DFT results

Within HSE06 hybrid DFT, Cl on the O site of o-Hf₀.₅Zr₀.₅O₂ sandwiched between TiN(111) electrodes having 5.6 more O per nm² (1.6 Å from the outermost electrode layer at interface 2, site with 3 Ti + 1 Zr nearest neighbours, areal density 6.3×10¹³ cm⁻²) (remark: one site in one model; run without spin) is found to have a Bader electron transfer from the defect to the electrode of 0.52 and a chlorine Bader charge of -0.82 e. N on O's site in a stack of amorphous ZrO2 between TiN(001) electrodes with 5.2 more O per nm² (2.0 Å from the electrode's outer plane at interface 1, at a site bonded to 1 Ti + 2 Zr, 8.6×10¹³ per cm²) was studied in r2SCAN meta-GGA (remark: one site in one model), where its Bader electron transfer from the defect to the electrode equals -0.21, its N–Ti bond length, the shortest bond of the N atom equals 1.78 Å and its nitrogen Bader charge equals -1.46 e. interstitial N in a stack of amorphous Al2O3 between Mo(110) electrodes with 6.2 more O per nm² (1.3 Å from the electrode's outer plane at interface 1, 8.9×10¹³ per cm²) was studied in DFT (PBEsol) (remark: one site in one model; the defect moves or rebonds away from this site), where its Bader electron transfer from the defect to the electrode equals -1.11 and its nitrogen Bader charge equals -1.50 e. V_O defect in a stack of a-HfO₂ sandwiched between TaN(001) electrodes, with added O at an areal density of 4.8 nm⁻² (4.1 angstrom from the electrode's outer atomic plane at interface no. 1, inside non-crystalline HfO₂, bonding partners 3 Hf, 8.0×10¹³ per square centimetre) was studied in LAK (remark: one site in one model), where its Bader electron transfer from the defect to the electrode equals 1.04.